First-principles data

Hf3Sb [P1], bismuth dopant on an antimony site, sublattice concentration 1/8 by optB88-vdW (remark: doubtful: it includes the strain energy of another functional's geometry) → substitution energy E_sub 1.1 eV
GaZn2AgSe4 [Pm], bromine dopant on a selenium site (next to 1 Ga and 3 Zn), sublattice concentration 1/16 by mBEEF (remark: doubtful: it includes the strain energy of another functional's geometry) → substitution energy E_sub 0.9 eV
CuPd9Zr2 [P4/mmm], hafnium dopant on a zirconium site, sublattice concentration 1/4 by PET-OMat-S (machine-learned potential) → substitution energy E_sub -0.2 eV
ZnZr2N [R-3m], hafnium dopant on a zirconium site, sublattice concentration 1/14 by r²SCAN+rVV10 → substitution energy E_sub 0.0 eV